First-principles data

Compound & Symmetry & Method & Result \\
\hline
(NH$_4$)$_2$HPO$_3$·H$_2$O & P2$_1$/c, No. 14 & r2SCAN+rVV10 & electrons per atom (filled shells, N 2p) 4.3; band centre from the valence band top (filled shells, N 2p) -6.47 eV; electrons per atom (filled shells, H 1s) 0.5; band centre from the valence band top (filled shells, H 1s) -6.30 eV; electrons per atom (filled shells, P 3p) 1.5; band centre from the valence band top (filled shells, P 3p) -4.66 eV \\
HoBi & Fm$\bar{3}$m, No. 225 & r2SCAN+rVV10 & electrons per atom (filled shells, Ho 5d) 2.0; electrons per atom (filled shells, Bi 6s) 1.6; band centre from the Fermi level (filled shells, Bi 6s) -10.92 eV; electrons per atom (filled shells, Bi 6p) 3.8; band centre from the Fermi level (filled shells, Bi 6p) -2.41 eV \\
NH4Y(C2O4)(SO4)·H2O & P21/c & r2SCAN+rVV10 & electrons per atom (filled shells, C 2p) 1.8; band centre from the valence band top (filled shells, C 2p) -6.34 eV; electrons per atom (filled shells, S 3p) 1.2; band centre from the valence band top (filled shells, S 3p) -5.87 eV; electrons per atom (filled shells, O 2p) 4.8; band centre from the valence band top (filled shells, O 2p) -3.00 eV \\
Ta$_2$V$_2$C$_3$ & C2/m, No. 12 & DFT-r2SCAN & electrons per atom (filled shells, Ta 5d) 3.8; electrons per atom (filled shells, V 3d) 3.8; band centre from the Fermi level (filled shells, V 3d) -2.86 eV; electrons per atom (filled shells, C 2p) 3.3; band centre from the Fermi level (filled shells, C 2p) -4.83 eV \\
C$_{14}$H$_{15}$NO$_2$S & P$\bar{1}$, No. 2 & r2SCAN+rVV10 & electrons per atom (filled shells, N 2p) 4.0; band centre from the valence band top (filled shells, N 2p) -4.65 eV; electrons per atom (filled shells, S 3p) 1.5; band centre from the valence band top (filled shells, S 3p) -7.06 eV \\
C$_{17}$H$_{13}$BrN$_4$O$_2$S & P$\bar{1}$, No. 2 & r2SCAN+rVV10 & electrons per atom (filled shells, C 2p) 2.7; band centre from the valence band top (filled shells, C 2p) -5.08 eV; electrons per atom (filled shells, H 1s) 0.7; band centre from the valence band top (filled shells, H 1s) -6.17 eV; electrons per atom (filled shells, O 2p) 4.7; band centre from the valence band top (filled shells, O 2p) -3.56 eV \\
Rb$_2$CeU$_3$O$_{12}$ & R$\bar{3}$m, No. 166 & DFT-r2SCAN & electrons per atom (filled shells, U 6d) 1.7; band centre from the valence band top (filled shells, U 6d) -2.98 eV; electrons per atom (filled shells, U 5f) 2.4; band centre from the valence band top (filled shells, U 5f) -1.73 eV; electrons per atom (filled shells, O 2p) 4.5; band centre from the valence band top (filled shells, O 2p) -1.86 eV \\
Nd$_3$Sb$_5$O$_{12}$ & I$\bar{4}$3m, No. 217 & DFT-r2SCAN & electrons per atom (filled shells, Nd 5d) 1.2; band centre from the valence band top (filled shells, Nd 5d) -3.17 eV; electrons per atom (filled shells, Sb 5s) 1.5; band centre from the valence band top (filled shells, Sb 5s) -6.03 eV; electrons per atom (filled shells, Sb 5p) 1.6; band centre from the valence band top (filled shells, Sb 5p) -3.22 eV \\